First-principles data

According to AM05, Na2Li2ZrS3O (Cm) (remark: doubtful: it includes the strain energy of another functional's geometry) has an energy of mixing from Na2Li2ZrO4 and Na2Li2ZrS4 in the C2/m structure of -3.914 meV/atom.